## O-precovered Ru(0001) (θ = 0.25 ML, hcp hollows, 2×2 structure), MoO2Cl2 adsorbed on a full inhibitor layer of aniline (bound by aniline → C6H6N* + ½ H2; 4.0 per nm²), 1.76 nm² surface unit cell
transition-state theory on optB88-vdW//r2SCAN+rVV10 results
remark: not checked against measurements; with estimated vibrations
Arrhenius activation energy for molecular desorption (400 °C): 0.62 eV
log10(k<sub>des</sub>/s⁻¹) for molecular desorption at 250 °C: 10.4
log10(k<sub>des</sub>/s⁻¹) for molecular desorption at 400 °C: 11.8
log10(k<sub>des</sub>/s⁻¹) for molecular desorption at 550 °C: 12.6

## amorphous Si2N2O with 1.7 NH2, 3.4 OH and 3.4 NH per nm², bis(ethylbenzene)molybdenum adsorbed, 1.18 nm² cell
transition-state theory on ωB97M-V//r2SCAN+rVV10 results
remark: not checked against measurements; one patch of a glass that a learned potential made; the slab has a lower form
Arrhenius activation energy for molecular desorption (250 °C): 0.98 eV
log10(k<sub>des</sub>/s⁻¹) for molecular desorption at 150 °C: 6.3
log10(k<sub>des</sub>/s⁻¹) for molecular desorption at 250 °C: 8.6
log10(k<sub>des</sub>/s⁻¹) for molecular desorption at 350 °C: 10.1
log10(k<sub>des</sub>/s⁻¹) for molecular desorption at 450 °C: 11.1